Calculated properties

| formula | case | theory | remark | reaction barrier referenced to the separately adsorbed reactants [eV] |
|---|---|---|---|---|
| reaction ScCp2Cl* + H* → ScCpCl* + CpH* on Al/Sc-terminated Al3Sc(111) precovered with 10.3 H per nm² | surface cell area 2.03 nm² | RPBE//rev-vdW-DF2 | only an estimate, as no saddle converged | 1.90 |
| *NH2 + *O → *NH + *OH on Ir(100) | - | RPBE//rev-vdW-DF2 | a lower minimum lies just before the saddle | 0.36 |